Calculated properties

At the r2SCAN meta-GGA level, dipalladium silicide (Pd2Si) (P-62m) (Fe2P structure, under uniaxial tensile stress along [0001]) shows a length of the most stretched Pd–Si bond at 0% tensile strain of 2.450 angstrom, a length of the most stretched Pd–Si bond at 1% tensile strain of 2.456 angstrom, a length of the most stretched Pd–Si bond at 2.5% tensile strain of 2.465 angstrom, a length of the most stretched Pd–Si bond at 5% tensile strain of 2.482 angstrom, a length of the most stretched Pd–Si bond at 7.5% tensile strain of 2.503 angstrom and a length of the most stretched Pd–Si bond at 10% tensile strain of 2.527 angstrom.
According to r2SCAN meta-GGA, vacancy-mediated migration of cobalt in titanium disilicide (TiSi2) (Fddd) (starting from an Co_Si–V_Si pair, whose minimum-energy arrangement puts Co on the Ti sublattice, with a < b < c) has a Bader atomic charge of cobalt in the transition-state configuration of -0.59 e, a m_Co at the TS of 1.30 μ_B, a saddle-point relaxation volume of 0.6 Å³, a closest Co-Si contact in the saddle-point configuration of 2.45 angstrom and a closest Co-Ti contact in the saddle-point configuration of 2.50 angstrom.
At the harmonic transition-state theory on optB88-vdW//rev-vdW-DF2 level, the reaction CH3CH2I* → CH3CHI* + H* on Ir(111) precovered with 1.9 (EtCp) per nm² (1.61 nm² cell) (remark: the same calculation in rev-vdW-DF2 missed its lab check on clean surfaces' barriers; may be too fast, as any rise to the separated fragments isn't counted; a reactant or product has no intact minimum) shows a base-10 logarithm of the forward reaction rate constant in s⁻¹ at 200 °C of 1.5, a base-10 logarithm of the forward reaction rate constant in s⁻¹ at 300 °C of 3.4 and a base-10 logarithm of the forward reaction rate constant in s⁻¹ at 400 °C of 4.8.
According to LAK on r²SCAN geometries, an In atom (bonded to 5 O; to 6 O without the defect; 2.50 Å from the defect) at an O vacancy (charge +2; the missing O was bonded to 3 In and 1 Zn; nearest metals In at 2.2 Å, Zn at 2.4 Å, In at 2.4 Å, In at 2.5 Å and Zn at 2.8 Å) in amorphous In-Ga-Zn oxide (In:Ga:Zn = 2:1:3) (remark: such values missed their lab check, which had only other elements; a learned potential made the glass) has a C_Q(¹¹⁵In) of 187 MHz.
According to DD-PBE0 on HSE06 geometries, zirconium-site gallium complexed with zirconium-site hafnium (Ga_Zr–Hf_Zr) in monoclinic zirconium oxide (P21/c) (charge 0, spin 1/2, about C1 symmetry, nucleus: O with 1 Ga at 2.17 Å and 2 Zr at 2.28 to 2.29 Å, with the most spin) (remark: a lower, rearranged state exists) has an isotropic ¹⁷O hyperfine constant A_iso of -44.6 MHz, an electron–nuclear dipolar coupling constant T for ¹⁷O (A∥ = A_iso + 2T) of -127 MHz, a quadrupolar coupling constant χ of oxygen-17 of -14.3 MHz and a local spin population from Voronoi analysis of 0.872 electrons.
According to DD-PBE0, O interstitial in amorphous In-Ga-Zn-O (In:Ga:Zn = 5:1:6) (remark: a learned potential made the glass; not checked against measurements; it may sooner change its charge at some sites; a lower hop is often missed) has a standard deviation over sites of the lowest single-hop barrier (charge -2, the spare oxide ion moves on) of 0.35 eV.
At the r²SCAN ΔSCF level, indium-site silicon complexed with gallium-site zinc (Si_In–Zn_Ga) in CuAu-type In0.5Ga0.5As (In and Ga in alternate (001) planes (the real alloy is mostly random), charge 0, atom: Zn with 4 As at 2.46 to 2.54 Å, part of the defect) (remark: such values missed their lab check, which had only other elements; one k-point can split like atoms by about 0.3 eV) shows a ΔEB(Zn 2p) relative to Zn_Ga (q = -1) of 0.27 eV, an initial-state Zn 2p binding-energy shift with respect to the Zn_Ga defect with charge -1 of 0.25 eV and a final-state contribution to the Zn 2p core-level shift relative to Zn on the Ga site in charge state -1 of 0.02 eV.
According to r²SCAN+rVV10//rev-vdW-DF2, the elementary step HCOOH* → HCOO* + H* on PF3-covered Rh(111) with 3.0 preadsorbed PF3 per nm² (simulation cell of 1.01 nm² in the surface plane) (remark: the same calculation in rev-vdW-DF2 missed its lab check on clean surfaces' barriers; the slab's lower magnetic state isn't used; the clean surface's value is doubtful) has a coverage-induced shift of the transition-state energy from its clean-surface value, both relative to the gas phase of -0.05 eV.
At the HSE06 hybrid DFT level, Ni_ad on free-standing 1L 2H-WSe2 at ε_biax = −2% (remark: such values missed their lab check) shows a (+/0) charge transition level above the VBM of 0.65 eV, a (+/0) charge transition level below the CBM of 1.50 eV and a defect level ε(+1/0) with respect to the vacuum level of -4.76 eV.
According to HSE06-D3(BJ) on r²SCAN+rVV10 geometries, a bilayer of GaSe-type In2SeTe (Se-In-In-Te from the bottom) in AbbA CaaC stacking (sites lettered from the bottom, anions in capitals) (remark: not checked against measurements; sensitive to the layer spacing, which this method didn't relax) has an energy referenced to the AbbA BccB configuration of 6.70 meV per unit cell.
According to r²SCAN molecular dynamics, the recoil ejection of Pd from the surface of Pd(111) without adsorbates (one recoil event of 5.729 eV, momentum normal to the surface and toward the vacuum, outermost Pd held to the surface by 9 Pd–Pd bonds, 0.79 nm² cell at 0 K) has a force on Pd at 16.53 fs (positive back toward the surface) of 1.14 eV/Å, a force on Pd at 34.39 fs (positive back toward the surface) of 1.48 eV/Å, a force on Pd at 50.47 fs (positive back toward the surface) of 1.84 eV/Å, a force on Pd at 72.13 fs (positive back toward the surface) of 1.93 eV/Å, a force on Pd at 97.93 fs (positive back toward the surface) of 1.59 eV/Å and a force on Pd at 124.03 fs (positive back toward the surface) of 1.14 eV/Å.
At the PBEsol on r²SCAN geometries level, vacancy-mediated migration of potassium in nickel monosilicide (NiSi) (Pnma) (at a Si lattice site with a paired Si vacancy, cell axes ordered b < a < c) (remark: not checked against measurements; an upper bound; activation energies built on it missed their lab check) shows a migration barrier Em (∥ [010]) of 1.19 eV, an upper bound on the migration barrier for three-dimensional diffusion of 2.30 eV and a highest transition-state energy among the impurity hops, referenced to the ground-state impurity–vacancy complex of 0.34 eV.
At the r²SCAN+rVV10//rev-vdW-DF2 level, the reaction SiH2I2* → SiH2I* + I* on Si-terminated MnP-type RhSi(011) (axes b < a < c) precovered with 8.2 I per nm² (simulation cell of 1.58 nm² in the surface plane) (remark: not checked against measurements; the layer rearranges into a higher form than its reference, and a lower one may exist; an adsorbed state may be short-lived) shows a reaction energy with each species adsorbed separately of 2.03 eV.
According to r²SCAN+rVV10, cluster of 4 Re atoms on Ag(111) (lowest-energy non-flat-lying structure) has a shortest Re-Re distance in the cluster of 2.26 angstrom, a minimum distance to surface Ag atoms of 2.75 angstrom, a total Bader charge of the cluster of 0.46 e, a Hirshfeld net spin population N↑ − N↓ of the cluster of 0.7 μ_B and an adhesion energy of the cluster to the support, without cluster relaxation energy (positive = attractive) of 6.10 eV.
At the r²SCAN with HSE06 band edges level, vanadium (V, which isn't a vacancy) on Al's site in MgAl2O4 spinel (Fd-3m) (remark: less sure for a partly filled d or f shell; the host's gap may be too narrow; this method missed its lab check) shows a (2+/+) charge transition level above the VBM of 1.60 eV, a (2+/+) charge transition level below the CBM of 5.58 eV, a (+/0) charge transition level above the VBM of 3.07 eV, a (+/0) charge transition level below the CBM of 4.11 eV, a (0/-) charge transition level above the VBM of 5.13 eV and a (0/-) charge transition level below the CBM of 2.05 eV.
At the LC-ωPBE-D3(BJ)/SMD//B3LYP-D4 level, the Zr(OH)3-NHZr(OH)3 + H2O reaction (aq, Zr–N cleavage, cluster model of oxidized Zr nitride surface) (hydrolytic cleavage in neat water with 3 additional explicit waters) (remark: this method missed its lab check; includes the metal's uptake of water; the metal may hold too few waters; forms with a further bridge, which can be much lower, were left out) shows a G(reactant complex) − G(separated reactants) at 25 °C of -148.8 kJ/mol.
At the r2SCAN meta-GGA level, hafnium-site scandium complexed with hafnium-site tantalum (Sc_Hf–Ta_Hf) in monoclinic hafnium dioxide (P21/c) (in the q = 0 charge state) shows an avg. Bader charge (2 O sites, 3.1 Å from defect center) of -1.35 e, a QTAIM charge of a single Hf atom 3.3 Å away from the defect centre of 2.65 e, a QTAIM charge of a single O atom 3.3 Å away from the defect centre of -1.33 e, a QTAIM charge of a single O atom 3.4 Å away from the defect centre of -1.35 e, a QTAIM charge of a single O atom 3.8 Å away from the defect centre of -1.33 e and a QTAIM charge of a single O atom 3.9 Å away from the defect centre of -1.35 e.
According to harmonic transition-state theory on rev-vdW-DF2, the dissociation SiH2Cl2* → SiHCl2* + H* on the mixed Ru/Si-terminated RuSi(110) surface (CsCl structure) precovered with 16.5 Ru atoms per nm² (simulation cell of 0.97 nm² in the surface plane) (remark: this method missed its lab check on clean surfaces' barriers; the program warned about an electronic state; an adsorbed state may be short-lived; it may split as it lands; the surface itself rearranges; no saddle was found on the path; further bonds break past the saddle) has a base-10 logarithm of the forward reaction rate constant in s⁻¹ at 200 °C of 12.3, a base-10 logarithm of the forward reaction rate constant in s⁻¹ at 300 °C of 12.6 and a base-10 logarithm of the forward reaction rate constant in s⁻¹ at 400 °C of 12.8.
According to binary-encounter-Bethe (BEB) theory on Hartree-Fock orbitals with an ωB97M-V threshold, gaseous GaMe(O2CH) (name: (formato)(methyl)gallium) (remark: this method missed its lab check) has a maximum total electron-impact ionization cross section of 10.1 Å².
According to ωB97X-D3(BJ), the protolytic ligand exchange Ti(N(CH3)2)4 + HI → Ti(N(CH3)2)3I + HN(CH3)2 in the gas phase has an internuclear separation of the reacting Ti–N bond in the first reactant of 1.90 angstrom, a first-reactant Mayer bond order for the Ti–N bond that undergoes reaction of 0.96, a q_Hirshfeld(Ti) in the first reactant of 0.51 e, a length of the hydrogen–iodine bond that reacts in the second reactant of 1.61 angstrom and a H–I Mayer bond order in the second reactant (reacting bond) of 0.99.
At the B3LYP-D4/C-PCM level, the second transition state in the aqueous cleavage of the Si-O bond of Si(OSiH3)3-OH (a cluster model of SiO2) by water (helped by H2PO4⁻) (3 further explicit waters, etchant at 1 mol/L, associative path; at this point: H transfer) shows a Si–O distance to the leaving group of 1.700 angstrom and an unsigned wavenumber of the imaginary mode of 353 cm-1.
At the transition-state theory on rev-vdW-DF2//r²SCAN+rVV10 level, the etch step O2(g) → 2 O (each on 1 Ti) (O2 breaking its O-O bond) on bare TiN(100) (1.16 nm² cell) (remark: not checked against measurements) shows a lg(k/s⁻¹) at 25 °C, reactant already adsorbed of 10.2, a lg(k/s⁻¹) at 250 °C, reactant already adsorbed of 11.6 and a lg(k/s⁻¹) at 600 °C, reactant already adsorbed of 12.3.
At the B3LYP-D4/C-PCM level, the fourth transition state in the aqueous cleavage of the Hf-O bond of HfF3-OSi(OH)3 (a cluster model of a silicate of Hf) by H3PO4 (3 further explicit waters, etchant at 1 mol/L, a path on which the metal first binds the new group; at this point: Hf-O breaks) shows a Hf–O distance to the leaving group of 2.892 angstrom and an unsigned wavenumber of the imaginary mode of 71 cm-1.
At the HISS level, the Cl-for-O substitution in amorphous Ga-Zn oxide with 2 Ga to every 1 Zn (remark: a learned potential made the glass; not checked against measurements) shows a standard deviation over sites of the Fermi level, counted upwards from the conduction band minimum, at which the ion takes two electrons and parts into a neutral O vacancy and a distant ion (charge +1) of 0.39 eV.